Simulation summary

GGA-PBEsol gives a (100)-oriented MoAs<sub>2</sub> surface (C2/m) (15.8-Å-thick slab) a calculated band gap of 0.00 eV. Experiment gives bulk MoAs2 (C2/m) a band gap of 0 eV (a metal, no gap). SevenNet-0 (machine-learned potential) predicts that ZnAsS (Pnma) has a cell volume per atom of 22.5 Å^3/atom. PET-OMat-S (machine-learned potential) predicts that Ga<sub>9</sub>Nb<sub>2</sub>Zr (C2/m) has a ΔH<sub>f</sub> of -0.34 eV per atom. vdW-DF-cx predicts that a sheet of Sb2Se2Te (R3m) (2 layers) (remark: doubtful) has a CBM depth below vacuum of 5.24 eV. rev-vdW-DF2 gives FeMnSe<sub>2</sub> (P-4m2) a near-Fermi-level density of states (DOS, window half-width ≈ 0.2 eV) of 0.875 states/eV per atom, an average Fermi velocity of 2.354 10⁵ m/s, a spin polarization ratio near the Fermi energy of 6.69 % and a highest spin magnetic moment among all atomic sites of 1.647 μB. HSE06@PBE predicts that a nanosheet of GaInSe<sub>2</sub> (P3m1) (4 layers thick) has an ionization potential of 5.75 eV. LDA gives a neutral S-site vacancy (next to 3 V) in WVS4 (No. 187) (24-atom host supercell) a near-Fermi-level density of states (DOS, window half-width ≈ 0.4 eV) of 0.252 states/eV per atom, a total spin moment m<sub>s</sub> of the cell of 0.001 μB and a highest spin magnetic moment among all atomic sites of 0.000 μB. PET-OMat-S+D3(BJ) (machine-learned potential) predicts that a sodium substitutional on cesium in Rb<sub>3</sub>CsH<sub>4</sub> (Pm-3m) (1 out of 4) has a substitutional energy of 0.21 eV. GGA-PBE predicts that a (11-20)-oriented 2H-CuScO<sub>2</sub> surface (P6<sub>3</sub>/mmc) (4.8-Å-thick slab) (remark: doubtful: it includes the strain energy of another functional's geometry) has a surface energy per unit area of 1.10 J/m2. LDA gives a nanosheet of C (R-3m) (2 layers thick) a cleavage energy E<sub>cl</sub> of 0.17 J/m2. PBE+D3(BJ) predicts that a nanosheet of GaInSeTe (R3m) (1L nanosheet) (remark: doubtful) has an ionization potential of 4.88 eV. PW91 predicts that a cobalt substitutional on iridium in AgIrSi<sub>2</sub> (Pmn2<sub>1</sub>) (12.5% Co-doped) has a near-Fermi-level density of states (DOS, window half-width ≈ 0.4 eV) of 0.358 states/eV per atom. GGA-PBEsol predicts that a (010)-oriented Al<sub>2</sub>Ga<sub>2</sub>P<sub>3</sub>As surface (Cm) (3.9-Å-thick slab) has a CBM depth below vacuum of 3.63 eV. GGA-PBEsol gives the (11-20) surface of layered LiTiO2 (R-3m) (7.2 Å film) a surface energy per unit area of 1.66 J/m2. GGA-PBEsol gives Ta<sub>2</sub>K<sub>4</sub>Sb<sub>2</sub>O<sub>11</sub>N (Pm) (dopants far apart) (remark: doubtful) a pairwise interaction energy ΔE<sub>int</sub> (positive = repulsive) of -0.110 eV. r²SCAN predicts that a neutral Ta vacancy in TaSi2 (P3212) (27-atom cell, Si-rich) has a defect formation energy of 2.34 eV. GGA-PBE predicts that MoWTa (P3m1) has a unit cell dimension a of 4.538 Å and a c lattice constant of 2.798 Å. PET-OMAD-S (machine-learned potential) predicts that the (11-20) surface of WC-type NbN (P-6m2) (7.3 Å film) has a surface energy per unit area of 2.84 J/m2. LDA predicts that a (10-10) film of CdO (about 12 Å thick, with Mg for the outermost Cd) has a mean nearest-neighbor separation of 2.040 Å, a distance between the outermost atomic planes of 9.741 Å and a nearest-neighbor distance between a substituted site and the rest of the film of 1.867 Å. GGA-PBE gives a neutral aluminum vacancy defect in spinel Al<sub>2</sub>CdO<sub>4</sub> (Fd-3m) (28-atom supercell, elemental reference states) a defect formation energy of 10.69 eV. GGA-PBEsol predicts that the (110) surface of PtNi3 (P4/mmm) (3.7 Å film) has an electron work function of 5.37 eV. GGA-PBE gives a neutral S vacancy (site 4 of 6) in CdZn5S6 (P3m1) (36-atom cell, from the pure elements) a defect formation energy of 3.51 eV. optB88-vdW predicts that a (100)-oriented RuC<sub>2</sub> surface (Pmmn) (3.8-Å-thick slab) has a near-Fermi-level density of states (DOS, window half-width ≈ 0.2 eV) of 0.883 states/eV per atom. GGA-PBEsol gives Hf4TaC5 (I4/m) a near-Fermi-level density of states (DOS, window half-width ≈ 0.4 eV) of 0.188 states/eV per atom.